DFT results

formula & space group & system & theory & result \\
\hline
rock-salt MgO & - & $\mathrm{Co_{Mg}}$ defect, charge -1, spin 1, about Oh symmetry, nucleus: Mg with 6 O at 2.01 to 2.11 Å, 4.22 Å from the atom with the most spin, mean of 6 alike & DD-PBE0 on HSE06 geometries & ²⁵Mg quadrupolar coupling constant C$_Q$ -4.45 MHz; atomic spin population (Voronoi partitioning) 0.002 electrons \\
α-Al$_2$O$_3$ & R$\bar{3}$c & $\mathrm{C_{O}}$-$\mathrm{Mg_{Al}}$ pair, charge -1, spin 1, about C1 symmetry, nucleus: Mg with 5 O at 1.93 to 2.17 Å and 1 C at 2.20 Å, part of the defect, 2.2 Å from the atom with the most spin & HSE06 & ²⁵Mg quadrupolar coupling constant C$_Q$ 5.33 MHz; electric field gradient asymmetry parameter 0.36; atomic spin population (Voronoi partitioning) 0.057 electrons; local s-channel spin population (PAW-sphere projection) 0.006 electrons; p-orbital spin population in the atom's PAW sphere 0.010 electrons; d-projected spin magnetization within the atom's PAW sphere 0.007 electrons \\